DFT results

GaN (P63mc) with As on 2.78% of the N sites (1.2×10²¹ cm⁻³), periodic array of neutral dopants, at the undoped r2SCAN lattice, no spin-orbit coupling / HSE06 on r2SCAN geometries (remark: not checked against measurements; the valence band edge is ill-defined) / calculated mean energy of the in-gap impurity band above the valence band maximum 0.38 eV / calculated onset of the in-gap impurity band (VBM set to zero) 0.15 eV / calculated top of the impurity band in the band gap, measured from the valence band maximum 0.63 eV / fractional occupation of the impurity band in the band gap 100 % / As contribution to the impurity band in the band gap 25 % / degree of localisation of the in-gap impurity band on the atoms neighbouring As 17 %
non-crystalline In-Zn oxide of metal composition In:Zn = 2:1, O atom (bonded to 2 In and 1 Zn; 3.14 Å from the defect) at an O vacancy (charge +2; the missing O was bonded to 3 In; nearest metals In at 2.4 Å, In at 2.5 Å, Zn at 2.8 Å, In at 3.2 Å and In at 3.4 Å) / LAK on r2SCAN geometries (remark: such values missed their lab check; a learned potential made the glass) / ¹⁷O quadrupole coupling constant (C_Q) 3.59 MHz
bare (111)-oriented rhodium surface, N atom (bonded to 2 C and Al, and to Rh of the surface; one of 3 alike) of intact adsorbed Al(NMe2)3, coverage 1.01 per nm² / PBEsol ΔSCF on r2SCAN+rVV10 geometries (remark: not checked against measurements) / core-level N 1s binding-energy shift (relative to N bonded to 2 C and Al in gaseous Al(NMe2)3, after adding the adsorbate-free surface's work function) 0.42 eV
amorphous In-Zn oxide (In:Zn = 1:5), Zn atom (neighbours O at 1.90, 1.91 and 2.00 Å; nearest metal Zn at 3.03 Å; 2.76 Å from the defect) at an O vacancy (charge +2; the missing O was bonded to 3 In and 1 Zn; nearest metals In at 2.3 Å, In at 2.4 Å, In at 2.7 Å, Zn at 2.8 Å and Zn at 3.2 Å) / HSE06 ΔSCF on r2SCAN geometries (remark: not checked against measurements; a learned potential made the glass; without the cell's charged background, about 0.2 eV higher per unit of positive charge) / ΔBE(Zn 2p) relative to the Zn mean in the defect-free film 1.05 eV
Al–N(CH<sub>3</sub>)<sub>2</sub> bond scission in Al(N(CH<sub>3</sub>)<sub>2</sub>)2* giving Al(N(CH<sub>3</sub>)<sub>2</sub>)* + N(CH<sub>3</sub>)<sub>2</sub>* on Al-terminated NiAl(100) / rev-vdW-DF2 (remark: this method missed its lab check) / transition-state energy relative to the adsorbed reactant 0.84 eV
AlSb (110) surface, otherwise clean, reaction AsH3(g) + CH3* → AsH2* + CH4(g) (exchange with a surface group; the molecule's H atom bonds to the surface group's C atom, and the rest of the molecule stays on the surface) at a surface Al atom, a neighbouring Sb bears H, 1.61 nm² cell / r2SCAN+rVV10 (remark: not checked against measurements) / adsorption energy before reaction (negative if bound) -0.88 eV / E<sub>rxn</sub> (separated products vs. separated reactants) -0.80 eV / ΔE<sub>rxn</sub> from the separated reactants to the adsorbed products, prior to desorption -1.02 eV / desorption energy of the gas-phase product 0.22 eV
MoO<sub>2</sub>(OH)–OMoO<sub>2</sub>OH + H<sub>3</sub>O⁺(aq) (Mo–O acid hydrolysis, MoO<sub>3</sub> cluster model), 2 further explicit waters, etchant at 1 mol/L, hydrolysis / ωB97M-V/SMD//B3LYP-D4 (remark: this method missed its lab check; includes the metal's uptake of water; the metal may hold too few waters; forms with a further bridge, which can be much lower, were left out) / free energy of the pre-reaction complex with respect to the isolated reactants at 25 °C 13.0 kJ/mol / ΔG(TS) relative to separated reactants (Mo–O bond breaking, H transfer, 25 °C) 47.5 kJ/mol / Gibbs energy ΔG of the post-reactive complex relative to the reactants at infinite separation (25 °C) 36.3 kJ/mol
Si vacancy near the SiO<sub>2</sub>/relaxed Si<sub>0.75</sub>Ge<sub>0.25</sub>(001) interface, 1.2 Å into the Si0.75Ge0.25 from interface 1, at a site bonded to 1 Ge + 1 O + 2 Si / HISS (remark: one site in one model; includes a wider rearrangement of the stack; the carrier is trapped on other atoms nearby; its rebonding leaves an atom further out short of a bond; not converged with the cell's size; the same calculation in HSE06 missed its lab check) / effective electron correlation energy, U_eff, of the defect in charge state 0 0.84 eV